First-principles data

DFT (LDA) predicts that MoVS2Se2 (space group P-6m2) (remark: doubtful: it includes the strain energy of another functional's geometry) has a formation energy from the elements of -0.84 eV/atom.
GAM predicts that Sc3Au2Sn3 (space group P-62m) has a formation energy from the elements of -0.46 eV/atom.
DFT (r2SCAN) gives IrRuSi2 (space group Pmn21) a formation energy from the elements of -0.69 eV/atom.
hybrid DFT (HSE06) predicts that Nb6AlIn2C3 (space group Cm) has a formation energy from the elements of -0.60 eV/atom.